Task: estimate the r2SCAN+rVV10 result for CsCuZrSeS2 [No. 63].
Answer: energy offset between the first and second valence bands 0.31 eV

Q: What does r²SCAN give for Pd7InS2 [No. 139]?
A: The interband imaginary permittivity ε″ at 3 eV is 10 and the interband imaginary permittivity ε″ at 5 eV is 5.1.

Task: estimate the r2SCAN+rVV10 shifted to the HSE06 gap result for C13H17BrO3 [No. 4].
Answer: refractive index along the b axis at 589 nm 1.61, 589 nm refractive index along an indicatrix axis inclined at 32° to a 1.71 and refractive index n for 589 nm light polarised at 11° to the c axis 2.02

Q: What does r²SCAN give for YScZnGa [F-43m]?
A: The modulus of rigidity is 46.9 GPa, the Young's modulus is 117 GPa, the Poisson's coefficient ν is 0.24, the calculated density is 5.43 g/cm3, the modulus of hydrostatic compression is 76.2 GPa and the Ranganathan–Ostoja-Starzewski anisotropy index is 1.2.

Q: What does r²SCAN give for ThPtAl [No. 189]?
A: The cell volume per atom is 21.4 Å3/atom.

Task: estimate the r2SCAN+rVV10 result for CsRb2Ba2Br7 [No. 44].
Answer: electron effective mass for density of states calculations 0.46 m_e, effective density of states in the conduction band at room temperature 7.9e+18 cm⁻³, energy of the next conduction band above the lowest one 0.55 eV, effective mass (holes) 3.5 m_e, density of states effective mass of holes 5.6 m_e and valence-band effective DOS at room temperature 3.3e+20 cm⁻³

Q: What does r²SCAN give for ScCoSn4 [No. 140]?
A: The principal EFG component Vzz at the Sc site is -3.21 ×10²¹ V/m², the quadrupole asymmetry parameter for scandium is 0.00, the modulus of the scandium nuclear quadrupole coupling e²Qq/h is 17.1 MHz, the highest NQR transition frequency for Sc is 3.66 MHz, the principal EFG component Vzz at the Co site is -2.63 ×10²¹ V/m² and the quadrupole asymmetry parameter for cobalt is 0.00.

Q: What does HSE06 give for CuMn(PO4)2 [No. 11]?
A: The max abs(m) in Mn atomic spheres is 3.28 Bohr magnetons and the max abs(m) in Cu atomic spheres is 0.10 Bohr magnetons.

Task: estimate the r2SCAN+rVV10 result for NaBeCl3 [P-1].
Answer: formation energy per atom -1.87 eV per atom

Q: What does HSE06 give for CmF3 [P63/mmc]?
A: The theoretical bandgap is 7.31 eV.

Task: estimate the r2SCAN+U result for K2CeNb5O15 [No. 127].
Answer: electron effective mass for density of states calculations 2.6 m_e, effective density of states in the conduction band at room temperature 1.1e+20 cm⁻³, energy of the next same-spin conduction band above the lowest conduction band 0.00 eV, exchange splitting between the conduction band minima of the two spin channels 0.01 eV, effective mass (holes) 41 m_e and density of states effective mass of holes 11 m_e

Task: estimate the r²SCAN result for Ba2Pd6GeB [No. 166].
Answer: unscreened free-electron (Drude) plasma energy 2.85 eV, smallest eigenvalue of the unscreened plasma frequency tensor 2.59 eV, lowest volume plasmon energy Ep 11.24 eV, fraction of incident sunlight absorbed by an opaque specimen 47 %, visible light transmittance of a 10 nm film 29 % and bandwidth of hyperbolic dispersion 0.00 eV

Q: What does r2SCAN+U give for CsUCl6 [No. 166]?
A: The energy above hull (E_hull) is 22 meV/atom and the calculated density is 3.36 g/cm3.

Q: What does r2SCAN+rVV10 give for C11H6AgNO4 [No. 2]?
A: The elastic stiffness constant C11 is 21.6 GPa, the elastic stiffness constant C12 is 19.9 GPa, the elastic stiffness constant C13 is 10.2 GPa, the elastic stiffness constant C22 is 55.0 GPa, the elastic stiffness constant C23 is 21.5 GPa and the elastic stiffness constant C33 is 55.8 GPa.

Q: What does r²SCAN give for TbNiGa2 [No. 63]?
A: The formation energy per atom is -0.70 eV per atom.

Task: estimate the r2SCAN+U result for FeOsO4 [No. 109].
Answer: mean Bader effective charge QB of Fe 1.95 e, mean Bader effective charge QB of Os 2.40 e and mean Bader effective charge QB of O -1.09 e